Q: What does HSE06 give for a regular Ge-Ge bond with added H and OH near the interface of GeO2 on Ge(001) (1.1 Å into the Ge from interface 1) (remark: one site in one model; shallow levels aren't counted; a lower structure may be missing)?
A: The stable charge across the gap of Ge is 0.00 e.